## vacuum-separated Hf0.5Zr0.5O2 (111) slab containing 6 cation planes and constructed from the non-centrosymmetric orthorhombic structure (space group Pca2_1), polar axis c, Hf and Zr in alternate planes, 1×2 cell, with 2 × (OH⁻ added on the positive face and H⁺ added on the negative face), doped with 2 Y for Hf and 1 O vacancy per 91 Å² cell, dopants in the outermost cation layer at the polarization's positive face
PBEsol on r2SCAN+rVV10 geometries results
remark: the same calculation in r2SCAN+rVV10 missed its lab check; includes a lasting rearrangement of the host
segregation energy from the film's middle (negative if favorable): -1.611 eV per Y

## m-HfO2 (-111) slab in vacuum (P21/c, 6 cation layers), 2×1 cell, bare, doped with 2 Y for Hf and 1 O vacancy per 87 Å² cell, dopants in the second cation layer
r2SCAN+rVV10 results
remark: this method missed its lab check; includes a move of the O vacancy to the surface
segregation energy from the film's middle (negative if favorable): -0.313 eV per Y

## a free-standing (010) film of 6 cation layers cut from polar orthorhombic (Pca21) ZrO2, polar axis c, 2×1 cell, bare, doped with 2 Y for Zr and 1 O vacancy per 54 Å² cell, dopants in the outermost cation layer
one-shot HSE06 on r2SCAN+rVV10 orbitals and geometries results
remark: the same calculation in r2SCAN+rVV10 missed its lab check; the doped film is only metastable with the dopants in the middle; includes a rearrangement of a face with the dopants in the middle
segregation energy from the film's middle (negative if favorable): 0.252 eV per Y

## isolated GaN(10-10) slab of 6 cation planes built from the P6_3mc wurtzite phase, 2×1 cell, bare, doped with 1 Y for Ga per 33 Å² cell, dopants in the second cation layer
LDA on r2SCAN+rVV10 geometries results
remark: the same calculation in r2SCAN+rVV10 missed its lab check
segregation energy from the film's middle (negative if favorable): -0.227 eV per Y